First-principles data

GGA-PBE predicts that monoclinic HfO2 (space group P21/c, no. 14) (remark: doubtful: it includes the strain energy of another functional's geometry) has an energy relative to the fluorite phase of -80.10 meV atom⁻¹.
MACE-MPA-0 (machine-learned potential) predicts that ZrO2 (space group Pca21) has an energy relative to the fluorite phase of -51.48 meV atom⁻¹.